DFT (r2SCAN) gives an O atom (bonded to 3 Ga; 3.68 Å from the defect) at an O vacancy (charge +2; the missing O was bonded to 1 Ga and 3 Zn; nearest metals Zn at 1.8 Å, Ga at 2.0 Å, Zn at 2.8 Å, Zn at 2.8 Å and In at 3.5 Å) in amorphous InGaZnO4 of low density (5.24 g/cm³) (remark: not checked against measurements; a learned potential made the glass; includes a lasting rearrangement of the glass; without the cell's charged background, about 0.2 eV higher per unit of positive charge; with the core hole its sign may differ) an initial-state contribution to the O 1s binding energy shift from the average over O atoms in the defect-free film of 0.25 eV and an initial-state ΔBE(O 1s) vs. the same atom without the defect of -0.09 eV.